Computed values

Crystal	Space group	Theory	Formation energy [eV/atom]
Ce8FeS17	C2/m	r²SCAN	-1.93
Ac₂NiRhO₆	#14	r2SCAN+U	-2.50
In4AtBr3	Cmmm	r2SCAN+rVV10	-0.57
Sm₈CrTe₁₃Cl	#36	r2SCAN+rVV10	-1.66
Nb2Co3Pt4	C2/m	r²SCAN	-0.45
NaLi₂CeBr₆	#146	r2SCAN+U	-1.93
LaAu₂Al₃	#12	r²SCAN	-0.72
C₁₅H₉F₅N₂O	#2	r2SCAN+rVV10	-0.30
Cs2UW3O12	P2/m	r2SCAN+U	-2.53
ZnInF3	Pm-3m	r²SCAN	-2.24
NiGaBO₄	#63	r2SCAN+U	-2.02
BaSr₃Mg	#12	r²SCAN	0.00
TiTa₆C₃S₆	#12	r²SCAN	-1.12
Cs₂AmBr₅	#62	r2SCAN+rVV10	-1.99
TiTa₂Te₄	#12	r²SCAN	-0.52
Ti4NiIr	P4/mmm	r²SCAN	-0.52
CaPd₂GeSi	#129	r²SCAN	-0.74
WCrB	#51	r²SCAN	-0.28
C₈H₁₃CuN₅O₇	#2	r2SCAN+rVV10	-0.54
Sc₆FeCo₅	#71	r²SCAN	-0.22
MoCrAl₂B₂	#38	r²SCAN	-0.38
C₁₁H₁₃NO	#4	r2SCAN+rVV10	-0.16
C₁₄H₁₂F₂N₂O₃	#2	r2SCAN+rVV10	-0.36
Ta₄ZnB	#124	r²SCAN	-0.35